Calculated properties

Task: estimate the PET-OMat-S (machine-learned potential) result for tetragonal SrAg2Al2 [#129].
Answer: enthalpy of formation -0.25 eV/atom